Interstitial Fe in diamond cubic Si (Fd-3m) (charge +1, spin 3/2, about C3v symmetry, nucleus: Fe with 10 Si at 2.42 to 2.80 Å, part of the defect and with the most spin) was studied in HSE06 (remark: transition-metal guests' couplings missed their lab check; the orbital term is left out, and may be large), where its ⁵⁷Fe hyperfine coupling constant A1 (principal values A1, A2, A3 in order of increasing magnitude) equals -9.99 MHz, its principal component of the ⁵⁷Fe hyperfine tensor (second largest in magnitude) equals -16.8 MHz, its principal ⁵⁷Fe hyperfine coupling constant of largest magnitude equals -16.8 MHz and its core-polarization contribution to the ⁵⁷Fe isotropic hyperfine coupling constant equals -29.9 MHz.